DFT results

Mg on Sn's site in rutile SnO2 [P42/mnm] (charge +1, spin 3/2, about Cs symmetry, nucleus: Sn with 6 O at 2.02 to 2.08 Å, 3.61 Å from the atom with the most spin, mean of 2 alike) was studied in HSE06 (remark: a lower, rearranged state exists; the ground state is unsure; the isotropic part lacks core polarization), where its principal ¹¹⁹Sn hyperfine value (smallest in size) equals 6.45 MHz, its principal ¹¹⁹Sn hyperfine value (middle in size) equals 7.65 MHz and its principal ¹¹⁹Sn hyperfine value (largest in size) equals 7.88 MHz.